Q: What does PBEsol on HSE06 geometries give for an Au interstitial defect in 4H-SiC (4H phase, +2 charge state, spin-1/2 state, near-Cs symmetry)?
A: The integrated spin density summed over all Au sites is 0.15 electrons, the integrated spin density summed over all C sites is 0.72 electrons and the integrated spin density summed over all Si sites is 0.12 electrons.

Q: What does DD-PBE0 on HSE06 geometries give for a Se substitutional adjacent to an Au substitutional in diamond cubic Si (spin-1/2 center with charge +2, near-Cs symmetry)?
A: The integrated spin density summed over all Au sites is 0.16 electrons, the integrated spin density summed over all Se sites is 0.01 electrons and the integrated spin density summed over all Si sites is 0.83 electrons.